At the r2SCAN meta-GGA level, BaMgZn4Al2 [R-3m] shows a bulk resistivity times mean free path along the axis where the product is largest of 32.9 ×10⁻¹⁶ Ω m².
According to r2SCAN+rVV10, tetragonal KErTe₄ [P4/nbm, no. 125] has a formation energy of -1.08 eV atom⁻¹.
According to r2SCAN+rVV10, Cs2KHgCl5 [Cmc21] has a Cl 3p orbital occupancy per atom of 5.7 and a Cl 3p-band center vs. VBM (occupied states) of -0.98 eV.
At the r2SCAN meta-GGA level, rhombohedral Ba₂Pd₆GaB [R3̄m, no. 166] shows a bulk modulus B0 of 94 GPa.
At the r2SCAN+rVV10 level, orthorhombic Cs₂TaNiS₄ [Fddd, no. 70] shows a cesium electric field gradient (Vzz) of 4.31 ×10²¹ V/m², an asymmetry parameter of the electric field gradient at Cs of 0.77, a magnitude of the Cs quadrupole coupling constant of 0.357 MHz, a maximum cesium nuclear quadrupole resonance (NQR) frequency of 0.072 MHz, a nickel electric field gradient (Vzz) of -17.4 ×10²¹ V/m² and an asymmetry parameter of the electric field gradient at Ni of 0.17.
At the r2SCAN meta-GGA level, tetragonal SmRuGe [P4/nmm, no. 129] shows a ⟨q_Bader⟩(Sm) of 1.41 e, a ⟨q_Bader⟩(Ru) of -0.73 e and a ⟨q_Bader⟩(Ge) of -0.68 e.
At the r2SCAN meta-GGA level, hexagonal Na₂S [P6₃/mmc, no. 194] shows a Pugh's ratio B/G of 2.84, a longitudinal wave speed cL of 4.64 km/s, a transverse sound velocity of 2.27 km/s, an average acoustic velocity of 2.55 km/s, a Debye temperature of 280 K and a glass limit of κ_lat of 0.69 W m-1 K-1.
At the HSE06 hybrid DFT level, Rb3K2AuBi2 [R-3m] shows a calculated bandgap of 0.89 eV.
At the r2SCAN meta-GGA level, iridarsenite (IrAs₂) [P2₁/c, no. 14] shows a me* of 1.30 m0.
At the r2SCAN meta-GGA level, monoclinic Ca₂Pt₆P [C2/m, no. 12] shows a DOS at EF of 0.40 per eV per atom.
At the r2SCAN+rVV10 level, monoclinic HgPdBr₆ [C2/m, no. 12] shows a mh* at 3° from [101] of 0.77 m0, a mh* at 4° from [101̄] of 3.4 m0 and a mh* along b of 7.0 m0.
At the r2SCAN+U level, monoclinic Zn₂WO₄ [C2/c, no. 15] shows an electron effective mass mn* (density of states) of 1.8 m0, an electron effective density of states (Nc) at 300 K of 5.8e+19 per cm³, a splitting between the lowest and second-lowest conduction bands of 0.10 eV, a mh* of 0.59 m0, a valence-band density-of-states effective mass of 0.99 m0 and a Nv at 300 K of 2.5e+19 per cm³.